{"compound": "TlCdAsCl6", "space_group": "P312", "method": "r2SCAN+rVV10", "absolute value of the nuclear quadrupole coupling constant of arsenic [MHz]": 1.95, "frequency of the uppermost As NQR line [MHz]": 0.974, "EFG Vzz (Cl) [×10²¹ V/m²]": 11.1, "chlorine electric field gradient (EFG) asymmetry parameter": 0.98, "absolute value of the nuclear quadrupole coupling constant of chlorine [MHz]": 21.8, "frequency of the uppermost Cl NQR line [MHz]": 12.6}
{"compound": "monoclinic CdIn2NpCl8", "space_group": "P2/m, monoclinic", "method": "r2SCAN+rVV10", "E_f [eV/atom]": -1.56}